{"formula": "Al₂CoZr₆", "sg": "P6̄2m", "xc": "EAM (force field)", "remark": "doubtful: it relaxed to a cell whose proportions differ from the given one's by over 8%", "mean atomic volume [Å³/atom]": 20}